DFT results

We ran DFT (r2SCAN) on Bi substituting for Ti (site 2 of 2) in TiAl3 (I4/mmm) (12.5% Bi) and found that its N(E) within ~0.4 eV of E_F is 0.366 states/eV per atom.
When KHfBr₂Cl (Cmcm) is calculated with SCAN, the N(E) within ~0.4 eV of E_F is 0.361 states/eV per atom.
We ran r²SCAN+rVV10 on the neutral point defect V_Al in TiCoNi₂Al₄ (P4/mmm) (periodic cell with 32 atoms) and found that its N(E) within ~0.4 eV of E_F is 0.535 states/eV per atom.
When the neutral point defect V_S in TiCu₃S₄ (I4̄2m) (periodic cell with 32 atoms) is calculated with hybrid DFT (HSE06), the N(E) within ~0.4 eV of E_F is 0.478 states/eV per atom.
We ran DFT (r2SCAN) on Co₅Al₅Ga (Imm2) and found that its N(E) within ~0.4 eV of E_F is 0.405 states/eV per atom and its energy of mixing ΔE_mix (reference states: Co₅Ga₆ and Co₅Al₆, both in space group Immm) is -9.294 meV per atom.
We ran DFT (r2SCAN) on HfZr₂Fe₂Co₇ (C2) and found that its N(E) within ~0.4 eV of E_F is 0.911 states/eV per atom, its degree of spin polarisation around E_F is -44.23 %, its maximum local spin moment is 2.638 Bohr magnetons and its energy of mixing ΔE_mix (reference states: HfZr₂Co₉ and HfZr₂Fe₉, both in space group R3̄m) is -112.7 meV per atom.
When Hf₄O₂N₃ (Cm) is calculated with DFT (PBEsol), the N(E) within ~0.4 eV of E_F is 0.219 states/eV per atom and the energy of mixing ΔE_mix (reference states: Hf₄O₅ and Hf₄N₅, both in space group I4/m) is -136.4 meV per atom.
We ran DFT-LDA on the point defect Mg_In in CuIn₂Bi₂ (C2/c) (substituted fraction x = 1/12) and found that its N(E) within ~0.4 eV of E_F is 0.385 states/eV per atom.
When the point defect Zn_Si in BaSi₂ (P6/mmm) (substituted fraction x = 1/24) is calculated with DFT (PBEsol), the N(E) within ~0.4 eV of E_F is 0.481 states/eV per atom.
When Sc₅BiTe₄ (Immm) is calculated with DFT (PBEsol), the N(E) within ~0.4 eV of E_F is 0.689 states/eV per atom.
When a neutral Na vacancy (8-fold site) in Na16Ba6N (Im-3m) (46-atom cell) is calculated with DFT (r2SCAN), the N(E) within ~0.4 eV of E_F is 0.758 states/eV per atom.
When HfTiNb2Ge2 (Fmm2) is calculated with DFT (PBEsol), the N(E) within ~0.4 eV of E_F is 0.546 states/eV per atom.
When the point defect Ga_Ge in Ca₂PtGe₃ (P6/mmm) (substituted fraction x = 1/12) is calculated with DFT (r2SCAN), the N(E) within ~0.4 eV of E_F is 0.289 states/eV per atom.
When Ge6SiC (R3m) is calculated with hybrid DFT (HSE06), the N(E) within ~0.4 eV of E_F is 0.050 states/eV per atom.
We ran DFT (r2SCAN) on the point defect Ag_Pt in Hf₆PtSn (Pm3̄) (substituted fraction x = 1/4) and found that its N(E) within ~0.4 eV of E_F is 0.860 states/eV per atom.
When the point defect Al_Si in LaAg₂Si₂ (I4/mmm) (substituted fraction x = 1/10) is calculated with DFT (PBEsol), the N(E) within ~0.4 eV of E_F is 0.287 states/eV per atom.